[r2SCAN] TiPdSb (space group P-62m): E_f = -0.58 eV per atom
[r2SCAN+rVV10] KS3 (space group P21/c): E_f = -0.63 eV per atom
[r2SCAN+rVV10] FrAuS2 (space group Cmcm, orthorhombic): E_f = -0.63 eV per atom
[r2SCAN] ZnF2 (space group P42/nmc, tetragonal): E_f = -2.53 eV per atom [observed: ZnF2 (P42/mnm): formation enthalpy = -764.4 kJ/mol, or -2.641 eV/atom (298 K, fluorine bomb calorimetry)]
[r2SCAN] MgPd7Cu4 (space group P-1): E_f = -0.20 eV per atom
[r2SCAN] Mg2Ru12P7 (space group P-6, hexagonal): E_f = -0.57 eV per atom
[r2SCAN+rVV10] KPbPSe4 (space group P21/m, monoclinic): E_f = -0.66 eV per atom
[r2SCAN+U] LiCoP2O7 (space group P1, triclinic): E_f = -2.21 eV per atom
[r2SCAN+rVV10] C3H14N2O11S2U (space group P2/c, monoclinic): E_f = -1.11 eV per atom
[r2SCAN] Ba2BiCmO6 (space group P21/c): E_f = -2.57 eV per atom
[r2SCAN] Sc3ZrPd2 (space group P4/mmm): E_f = -0.59 eV per atom
[r2SCAN] Sc3CSb (space group Cmcm, orthorhombic): E_f = -0.86 eV per atom
[r2SCAN+rVV10] Cu2NiTe3 (space group P21/m, monoclinic): E_f = -0.08 eV per atom
[r2SCAN] LiBa2Ag4Al5 (space group Amm2, orthorhombic): E_f = -0.29 eV per atom
[r2SCAN+rVV10] PbBrCl5 (space group C2/c, monoclinic): E_f = -0.60 eV per atom
[r2SCAN] Sr2Au4Zn5 (space group Fmmm, orthorhombic): E_f = -0.49 eV per atom
[r2SCAN] Ba2LaF8 (space group Immm, orthorhombic): E_f = -3.88 eV per atom
[r2SCAN] PdAu14Sb (space group Amm2, orthorhombic): E_f = 0.00 eV per atom
[r2SCAN] Zr3Fe2Si3 (space group Cmcm, orthorhombic): E_f = -0.75 eV per atom
[r2SCAN] LiLa2Pt4Ge3 (space group P-4m2): E_f = -1.03 eV per atom
[r2SCAN] CaPdPtGa2 (space group I-4m2, tetragonal): E_f = -0.83 eV per atom
[r2SCAN] Sr4PdIn (space group C2/c, monoclinic): E_f = -0.40 eV per atom
[r2SCAN+U] CaNiO3 (space group P63mc, hexagonal): E_f = -1.79 eV per atom
[r2SCAN] ZrTi4Zn (space group P4/mmm, tetragonal): E_f = -0.04 eV per atom
[r2SCAN+rVV10] LaZnGeBr (space group R-3m, rhombohedral): E_f = -1.15 eV per atom
[r2SCAN] AgGe2AsS6 (space group C2/c, monoclinic): E_f = -0.23 eV per atom
[r2SCAN+rVV10] MgCr2S4 (space group P-3m1): E_f = -1.16 eV per atom
[r2SCAN] LiNi4Al3 (space group P4/mmm, tetragonal): E_f = -0.49 eV per atom
[r2SCAN+rVV10] GeTaS3 (space group Pnma): E_f = -0.75 eV per atom
[r2SCAN+rVV10] Sn3S2Cl2 (space group C2/m, monoclinic): E_f = -0.77 eV per atom
[r2SCAN] NiPdZn2 (space group P4/mmm, tetragonal): E_f = -0.40 eV per atom
[r2SCAN] KSb3O5 (space group P21/c): E_f = -1.54 eV per atom